Calculations on RbGd3F10 [P63mc] with r2SCAN meta-GGA yield a maximum spin moment within an atomic sphere of 6.86 μB, an average spin splitting in the highest 1 eV of occupied states of 0.002 eV and an average spin splitting in the lowest 1 eV of unoccupied states of 0.00 eV.

Calculations on CoRuY2Zn [Imm2, #44] with r2SCAN meta-GGA yield a maximum spin moment within an atomic sphere of 1.52 μB.

With r2SCAN meta-GGA, we obtain for AgAl2Fe [P4/mmm, #123] a maximum spin moment within an atomic sphere of 1.48 μB.

With r2SCAN+U, we obtain for CaCuMg14O16 [Pmmm, #47] a maximum spin moment within an atomic sphere of 0.68 μB.

With r2SCAN meta-GGA, we obtain for SrMnIrAs2 [I-4m2] a maximum spin moment within an atomic sphere of 3.55 μB.

With r2SCAN meta-GGA, we obtain for C3Cr2V2 [C2/m, #12] a maximum spin moment within an atomic sphere of 1.39 μB.

With r2SCAN meta-GGA, we obtain for CoMgPtTi [F-43m, #216] a maximum spin moment within an atomic sphere of 1.57 μB.

Calculations on BaGd2O7Sc2 [P4_2/mnm, #136] with r2SCAN meta-GGA yield a maximum spin moment within an atomic sphere of 6.82 μB, an average spin splitting in the highest 1 eV of occupied states of 0.007 eV, an average spin splitting in the lowest 1 eV of unoccupied states of 0.002 eV and an energy of the lowest competing magnetic order relative to the lowest altermagnetic order of 0.0 meV per magnetic atom.